compound	space group	functional	result
MoO3	P6/mmm	SevenNet-l3i5 (machine-learned potential)	bulk modulus 139 GPa
Ir3TeSe5	Cm	PET-MAD-S 1.6 (machine-learned potential)	volume 20.5 Å³ per atom